Calculated properties

1. Ba12TiO8(O2)6 (space group No. 129): r2SCAN shear modulus 42 GPa, Young's modulus 107 GPa
2. LiBaMgSiN3 (space group C2/m): DD-r²SCANH with spin-orbit coupling computed band gap 4.18 eV